BaRuO4F (C2/m), V_F⁰, 28-site supercell
functional: PBEsol
remark: doubtful: the cell isn't fully relaxed
cell spin magnetic moment: 5 μ_B
largest on-site spin moment: 0.526 μ_B

tetragonal PbTiO3 (P4mm), Sb substituting for Ti, 1 in 8
functional: PBEsol
remark: doubtful
cell spin magnetic moment: 0.110 μ_B
largest on-site spin moment: 0.023 μ_B

ZnV2O6 (zinc metavanadate) (C2), Mg_V, 1 of 8 replaced
functional: PBEsol0
cell spin magnetic moment: 3 μ_B
largest on-site spin moment: 1.054 μ_B

TiAl2 (Cmmm), V substituting for Al (site 1 of 3), 1 in 24
functional: r²SCAN+rVV10
remark: doubtful
cell spin magnetic moment: 1.199 μ_B